Calculated properties

Compound & System & Method & Remark & Result \\
\hline
O interstitial in low-density amorphous InGaZnO₄ (5.53 g/cm³) & peroxide site, bond lengths at q = 0: O(1)–Ga 1.91 Å, O(1)–Zn 2.02 Å, O(2)–Zn 1.90 Å, O(2)–In 2.20 Å & HSE06 & a learned potential made the glass; not checked against measurements, and a related check on crystals missed; a single hole may be bound too weakly; one site in one model; includes a lasting rearrangement of the glass; a lower form of another sort isn't counted & effective two-electron correlation energy (U_eff) -0.82 eV \\
H_i near the a-ZrO₂/a-Al₂O₃ interface & within amorphous Al₂O₃, 2.2 Å off interface 1, attached to 1 O in charge state q = +1, to 1 Al in charge state q = -1 & HSE06 & one site in one model; the H stays a proton, with its electrons on the stack's own atoms; this method missed its lab check & effective correlation energy U_eff at charge state 0 -1.38 eV \\
O_i defect in amorphous In-Ga-Zn oxide, cation ratio In:Ga:Zn = 3:1:1 & site with a peroxide configuration at q = 0, O–Ga = 1.97 Å and O–In = 2.19 Å on one O, O–Zn = 2.01 Å and O–In = 2.20 Å on the other & DD-PBE0 & a learned potential made the glass; not checked against measurements, and a related check on crystals missed; a single hole may be bound too weakly; one site in one model; a lower form of another sort isn't counted & effective two-electron correlation energy (U_eff) -1.41 eV \\
O_i near the a-Al₂O₃/a-InGaZn₄O₇ interface & 2.3 Å from interface 2 in a-Al₂O₃, bonded to 3 Al for q = 0 and to 3 Al for q = -2 & TASK & one site in one model; the defect moves or rebonds away from this site; not converged with the cell's size; the same calculation in HSE06 missed its lab check & effective correlation energy U_eff at charge state -1 -0.27 eV \\
oxygen vacancy near the SiO₂/Si(111) interface & within a-SiO₂, 5.6 Å beyond interface 2, first shell of 2 Si & HSE06 & one site in one model; this method missed its lab check & effective correlation energy U_eff at charge state +1 -2.21 eV \\
H interstitial close to the Si(001)/Si₃N₄ interface & d = 0.5 Å into Si from interface 1, N-bonded (1) for q = +1, Si-bonded (2) for q = -1 & HISS & one site in one model; the H stays a proton, with its electrons on the stack's own atoms; the same calculation in HSE06 missed its lab check & effective correlation energy U_eff at charge state 0 -0.71 eV \\
nitrogen substituting for oxygen in amorphous indium gallium oxide with In:Ga = 1:5 & at an O site with original Ga–O bond lengths of 1.84, 1.84 and 1.92 Å & r2SCAN & a learned potential made the glass; not checked against measurements, and a related check on crystals missed; a single hole may be bound too weakly; one site in one model; includes a lasting rearrangement of the glass & effective two-electron correlation energy (U_eff) 0.01 eV \\
Si DB backed by three N atoms near the interface of Si₃N₄ with the polar faces of Al₀.₂₅Ga₀.₇₅N & Al₀.₂₅Ga₀.₇₅N(000-1)/a-Si₃N₄, N face, interface 2, distance 5.1 Å into a-Si₃N₄ & HISS & one site in one model; the same calculation in HSE06 missed its lab check & effective correlation energy U_eff at charge state 0 1.56 eV \\